[PBEsol] Ag (Fm3̄m), substitutional S (Ag site) at the 1/2⟨110⟩ dislocation of edge character, b = 1/2⟨110⟩, line direction ⟨112⟩, slip plane (111), defect spacing of 9.9 Å along the line: nearest-neighbor distance of S in the bulk = 2.87 angstrom, Löwdin atomic charge on S (bulk) = -0.73 e